Formula	Space group	Case	Functional	Result
Sc2PdSi	Amm2, No. 38	-	r2SCAN	mean imaginary dielectric constant ε₂ due to interband transitions at wavelengths of 800 to 2500 nm 31
CsAs2Se3	Pnma, No. 62	-	r2SCAN + spin-orbit coupling	r2SCAN band gap with spin-orbit coupling 1.67 eV
Y2RhIr3	R-3m	-	r2SCAN	Rh–Ir nearest-neighbor distance 2.66 angstrom; Y–Ir nearest-neighbor distance 3.12 angstrom
ordered Ba0.5Ca1.5Zn	P4mm, No. 99	-	r2SCAN	compression modulus 23 GPa
Sr3Pt2Zn9	Immm, No. 71	-	r2SCAN	product of resistivity and electron mean free path along the least favourable axis 26.7 ×10⁻¹⁶ Ω m²
MgZnSi2O6 orthopyroxene	-	-	HSE06	calculated direct band gap 5.94 eV; calculated SOC-corrected band gap 5.94 eV
La2AcPuO8	P2/m	-	r2SCAN+U	formation energy from the elements -3.3 eV atom⁻¹
SrLaY2Co	P4/mmm, No. 123	-	r2SCAN	product of resistivity and electron mean free path along the least favourable axis 37.7 ×10⁻¹⁶ Ω m²
Ca3Ga2Al3	P63/mmc	-	r2SCAN	shear modulus G 34.5 GPa; Young's modulus of elasticity 84.9 GPa; Poisson ratio 0.23; D_calc 3.13 g/cc; B 52.6 GPa; elastic anisotropy (universal index) 0.16
TlCrBr4	C2/c, No. 15	-	r2SCAN+U+rVV10	calculated energy band gap 1.5 eV
Y3AgSnSe7	P63, No. 173	tin-119 Mössbauer spectra	r2SCAN	Sn isomer shift δ (vs. CaSnO3 or SnO2) 1.66 mm/s; quadrupole splitting ΔE_Q of Sn 0.21 mm/s; V_zz at the Sn nucleus -2.58 ×10²¹ V/m²; EFG asymmetry parameter η at the Sn site 0.00
Cu8GaAl2	C2/m, No. 12	-	r2SCAN	elastic constant C44 87.2 GPa; elastic constant C55 25.4 GPa; elastic constant C66 91.4 GPa; elastic constant C15 -28.7 GPa; elastic constant C25 10.9 GPa; elastic constant C35 18.0 GPa
SrOsO5	Cc	-	r2SCAN shifted to the HSE06 gap	refractive index n (λ → ∞) 2.34; high-frequency relative permittivity 5.47; optical constant n at 589 nm 2.52; Δn (long-wavelength limit) 0.253; birefringence Δn at 589 nm 0.319; V_d 9.0
Ba2ScPuS6	P21/c, No. 14	-	r2SCAN+rVV10	energy offset ΔE to the next same-spin valence band 0.00 eV
Rb2CuMoSe4	Fddd, No. 70	-	r2SCAN+rVV10	total magnetic moment per atom 0.0 μB per atom
CsFe2S3	Cmcm	-	r2SCAN + spin-orbit coupling	orbital contribution to the Fe magnetic moment with spins oriented along [0.04 1 0] 0.033 μB; orbital contribution to the Fe magnetic moment with spins oriented along [1 −0.02 0] 0.032 μB